{"formula": "C₂₁H₁₃CdNO₄", "sg": "P1̄", "xc": "r2SCAN+rVV10", "volume [Å³/atom]": 10}
{"formula": "AuSn₄Te₅ (gold tin telluride)", "sg": "I4/mmm", "xc": "r2SCAN+rVV10", "volume [Å³/atom]": 30}